First-principles data

Na$_{2}$Sb$_{2}$TeSe$_{3}$ [Pm] was studied in GGA-PBE, where its calculated energy gap equals 0.7 eV.
Within rev-vdW-DF2, SnMoS$_{2}$Se$_{2}$ [P3m1] is found to have a cell volume per atom of 21 Å^3/atom.
CuAgBr$_{2}$ [P$\bar{4}$m2] (at the lattice parameters of AgCuCl$_{2}$) was studied in PBE+D3(BJ), where its calculated energy gap equals 0.5 eV.
GaInSeTe [Fmmm] was studied in GGA-PBE, where its cell volume per atom equals 29 Å^3/atom.
An ultrathin sheet of Sn$_{3}$Ge$_{5}$S$_{4}$Se$_{4}$ (biaxially strained in plane by +1%) was studied in HSE06 hybrid DFT, where its calculated energy gap equals 1.2 eV.
Within GGA-PBE, an ultrathin sheet of InAgI$_{2}$ is found to have a calculated smallest direct gap of 2.210 eV.
Within GGA-PBE, Na$_{7}$InO$_{4}$ [P2/m] (remark: doubtful: the gap is so narrow that the bands may be crossed or inverted) is found to have a calculated energy gap of 0.1 eV.
Within MACE-MPA-0 (machine-learned potential), WVTiGe$_{6}$ [P2] is found to have a compression modulus of 157 GPa.
Within r2SCANh, ZrHf$_{2}$GeO$_{8}$ [P$\bar{4}$m2] (under 1.5 GPa) is found to have a calculated smallest direct gap of 2.226 eV.
AlCl3 [C2/m] (at 4 gigapascals) was studied in DFT-LDA, where its effective mass of electrons equals 0.73 m_e.
BiMgScSb [P4/nmm] was studied in GGA-PBE, where its density of states within about 0.2 eV of the Fermi energy equals 0.591 states/eV per atom.
ScSbSe2Te [R3m] was studied in r2SCAN+rVV10, where its hole conductivity effective mass (directional harmonic mean) equals 0.293 m_e.